| Crystal | Case | Method | Shortest bond from adsorbate O to surface Rh [Å] | O-O bond length within the adsorbate [Å] |
|---|---|---|---|---|
| O2 on CO-precovered Rh(111) (6.0 CO/nm²) | periodic surface cell of 1.01 square nanometres | rev-vdW-DF2 | 1.97 | 1.41 |